Simulation summary

When a free-standing 1.24 nm thick (10-10) film of Ta2N in P-3m1 (14 atomic layers, both faces Ta-terminated and cut 0.89 Å above the next Ta layer, 300 K, current along [1-210]) is calculated with RPBE on rescaled r2SCAN geometries (remark: not checked against measurements; functionals differ widely on its moments), the ballistic conductance per width (Fermi level shifted by -0.2 eV) is 9.72 G₀/nm, the ballistic conductance per width (Fermi level shifted by -0.1 eV) is 9.41 G₀/nm, the ballistic conductance per width (Fermi level shifted by +0.1 eV) is 8.91 G₀/nm and the ballistic conductance per width (Fermi level shifted by +0.2 eV) is 8.67 G₀/nm. We ran r²SCAN on an O atom (bonded to 4 In; 3.50 Å from the defect) at interstitial H (charge -1; as H on metal; nearest metals In at 1.9 Å, In at 2.2 Å, Ga at 2.9 Å, Zn at 2.9 Å and In at 3.1 Å) in a-InGaZnO (In:Ga:Zn = 10:1:1) (remark: not checked against measurements; a learned potential made the glass; usually not the lowest form at this charge; without the cell's charged background, about 0.2 eV higher per unit of positive charge; with the core hole its sign may differ) and found that its initial-state O 1s binding-energy shift (relative to its element's mean in the defect-free film) is 0.20 eV and its initial-state O 1s binding-energy shift (relative to the same atom without the defect) is -0.06 eV. When an O atom (bonded to 1 In and 2 Ga; 3.01 Å from the defect) at an O vacancy (charge +2; the missing O was bonded to 1 In and 2 Ga; nearest metals Ga at 2.1 Å, Ga at 2.2 Å, In at 2.9 Å, In at 3.3 Å and Ga at 3.4 Å) in amorphous indium gallium oxide with an atomic In:Ga ratio of 1:2 is calculated with r²SCAN (remark: not checked against measurements; a learned potential made the glass; without the cell's charged background, about 0.2 eV higher per unit of positive charge; with the core hole its sign may differ), the initial-state O 1s binding-energy shift (relative to its element's mean in the defect-free film) is -0.55 eV and the initial-state O 1s binding-energy shift (relative to the same atom without the defect) is 0.23 eV. We ran RPBE//rev-vdW-DF2 on the reaction Ir(cod)(Cp)* + O* → Ir(cyclo[CCH2CH2CHCHCH2CH2CH])(Cp)* + OH* on Ir(211) (cod: 1,5-cyclooctadiene) (remark: an adsorbate's ring lies on the surface, and has nearly left its metal; the barrier may be far too high, as the path may not begin at the reactant's lowest pose) and found that its activation barrier from the separately adsorbed reactants is 2.34 eV. When an O atom (bonded to 4 Zn; 3.61 Å from the defect) at an O vacancy with one H 2.5 Å away (charge -1; as H on metal; the missing O was bonded to 1 Ga and 3 Zn; the metals nearest to the vacant site are Ga at 1.6 Å, Zn at 1.6 Å, Zn at 1.7 Å, Zn at 2.5 Å and Ga at 3.2 Å) in amorphous gallium zinc oxide with an atomic Ga:Zn ratio of 1:5 is calculated with r²SCAN (remark: such values missed their lab check; a learned potential made the glass; metals trap two of the electrons, and in HSE06 such forms are almost never as stable as charge +1), the quadrupole coupling C_Q of ¹⁷O is 2.30 MHz and the field-gradient asymmetry η is 0.55. We ran LAK ΔSCF on r2SCAN geometries on a-InGaZnO (In:Ga:Zn = 3:2:1) (defect-free, quenched sample 4) (remark: such values missed their lab check; a learned potential made the glass) and found that its change in the mean binding-energy difference O 1s less In 3d (relative to crystalline In2O3) is 0.10 eV, its change in the mean binding-energy difference O 1s less Ga 2p (relative to crystalline β-Ga2O3) is -0.39 eV and its change in the mean binding-energy difference O 1s less Zn 2p (relative to crystalline ZnO) is -0.39 eV. We ran TASK on CaAg2 in Imma (remark: not checked against measurements) and found that its ballistic conductance per area (across the (111) plane) is 0.522 ×10¹⁵ S/m² and its ballistic conductance per area (mean over all planes) is 0.489 ×10¹⁵ S/m². When a Cl atom (in Cl2Si; bonded to Si; one of 2 alike) of the adsorbed product of the step SiCl3* → SiCl2* + Cl* (earlier: Si2Cl6 dissociates at its bond to SiCl3; SiCl3 = trichlorosilyl) on clean monoclinic ZrO2(-111) slab (coverage 0.75 per nm²) is calculated with HSE06 ΔSCF on r2SCAN+rVV10 geometries (remark: not checked against measurements; the product may have lower forms), the core-level Cl 2p3/2 binding-energy shift (relative to Cl bonded to Si in gaseous Si2Cl6) is -2.04 eV. We ran PBEsol ΔSCF on r2SCAN geometries on a Zr atom (bonded to 6 O at 2.07 to 2.31 Å and 1 F at 2.16 Å; bonded to the added F; 2.8 Å into the orthorhombic Hf0.5Zr0.5O2 from the electrode's outer plane that the polarization points towards) at interstitial F (1.1 Å outside the electrode's outer plane that the polarization points towards) in a stack of orthorhombic-phase Hf0.5Zr0.5O2 with TiN(111) top and bottom electrodes (remark: atoms' shifts narrowly missed their lab check; one small model of the interface; the stack's own moments are left out; without the defect, a final state screened by an electron from the metal, up to 1 eV under the poorly screened one; a final state screened by an electron from the metal, up to 1 eV under the poorly screened one) and found that its core-level Zr 3d binding-energy shift (relative to the same atom without the defect) is 0.43 eV, its initial-state part of the Zr 3d shift (relative to the same atom without the defect) is 0.45 eV and its final-state (screening) part of the Zr 3d shift (relative to the same atom without the defect) is -0.02 eV. When N2H4* + I* -> NH2NH* + HI* on Cu (111) is calculated with harmonic transition-state theory on optB88-vdW//rev-vdW-DF2 (remark: the same calculation in rev-vdW-DF2 missed its lab check on barriers; the path's real top is probably higher; only an estimate, as no saddle converged), the log10 of the backward rate constant in s⁻¹ (300 °C, per site at unit coverages) is 12.3. When PH2(ads) → PH(ads) + H(ads) on tetragonal MoSi2(110) (Mo/Si termination) is calculated with RPBE//rev-vdW-DF2 (remark: not checked against measurements), the reaction energy (each species adsorbed separately) is -0.19 eV. When Al on Si's site next to O on C's site in 3C-SiC in F-43m (in its lowest form at each charge) is calculated with HSE (remark: not checked against measurements), the lowest principal value of the elastic dipole (positive if it expands the crystal) (charge +1, Fermi level at the valence band top) is 1.1 eV, the middle principal value of the elastic dipole (positive if it expands the crystal) (charge +1, Fermi level at the valence band top) is 1.7 eV and the highest principal value of the elastic dipole (positive if it expands the crystal) (charge +1, Fermi level at the valence band top) is 1.7 eV.